Computed values

SbBO3, Ti substituting for Sb (Ti_Sb) in a sheet, 1 out of 6
functional: DFT-LDA
remark: doubtful
valence band maximum below the vacuum level: 3.76 eV

Sr2MgRh4As3 (space group C222)
functional: TM
electronic density of states near the Fermi level (within about 0.4 eV): 0.558 states/eV per atom

trigonal ZrHfS2Se2 (space group P3m1), Cl substituting for S (Cl_S) (site 3 of 4), 1 out of 12
functional: PBEsol0
theoretical E_gap (HOMO-LUMO): 0.000 eV

tetragonal SnAl6ZnN8 (space group P-42m), Pb substituting for Al (Pb_Al) (site 3 of 3), 1 out of 12
functional: rVV10
remark: doubtful
net spin magnetisation per cell: 0.109 μ_B
highest spin magnetic moment among all atomic sites: 0.017 μ_B

hexagonal SnHgYb (space group P63mc)
functional: TM
remark: doubtful
electronic density of states near the Fermi level (within about 0.2 eV): 0.161 states/eV per atom

trigonal Ca2BaBr6(11-20) (space group P-31m), t_film = 7.4 Å
functional: r2SCAN+D3(BJ)+SOC
remark: doubtful: it includes the strain energy of another functional's geometry
surface energy: 0.29 J/m2

tetragonal CuCo4Sc5(110) (space group P4/mmm), t_film = 4.3 Å
functional: hybrid DFT (HSE06)
theoretical band gap: 0.00 eV

trigonal SnLaSbO6 (space group P312)
functional: vdW-DF3-opt2
remark: doubtful
mh* (harmonic average over directions): 2.868 m0

monoclinic GeSi5 (space group P2), neutral Si vacancy defect (v_Si) (site 5 of 5), 48-atom simulation cell
functional: DFT (r2SCAN)
mean outward NN displacement Δr around the defect: -0.255 Å
largest displacement of a host atom: 0.383 Å

orthorhombic Al2MgO4 (space group Cmcm), Rh substituting for Al (Rh_Al), 1 out of 12
functional: hybrid DFT (HSE06)
theoretical largest gap near EF: 4.402 eV
theoretical E_gap (HOMO-LUMO): 4.402 eV

hexagonal Hg2Ca(11-20) (space group P6/mmm), t_film = 7.3 Å
functional: DFT (r2SCAN)
work function φ: 3.77 eV

rhombohedral AgYOSe(11-20) (space group R-3m), t_film = 3.9 Å
functional: HISS
valence band maximum below the vacuum level: 6.10 eV